Computed values

crystal	symmetry	functional	computed energy gap [eV]
Pb₂Ru₂O₇	Ima2, No. 46	HSE06	0.26
Bi₄Au₂O₉	P4̄2₁c, No. 114	r2SCAN	1.37
(NF3)2·HF	C2	r2SCAN+rVV10	7.11
Tl₃BSe₃	P6₃/m, No. 176	HSE06	2.14